## pristine (001) facet of m-HfO2, Cl atom (bonded to Si, and to 2 Hf of the surface; one of 2 alike) of intact adsorbed Si2Cl6, adsorbed at a surface density of 0.95 × 10¹⁴ per cm²
r2SCAN+rVV10 results
remark: the surface is metastable, as it has a lower form; at best metastable, as a reacted form is lower
bond length Cl-Si: 2.22 Å
shortest bond length Cl-Hf (to the surface): 2.70 Å
longest bond length Cl-Hf (to the surface): 2.98 Å
height above the adsorbate-free surface's top heavy atom: 1.2 Å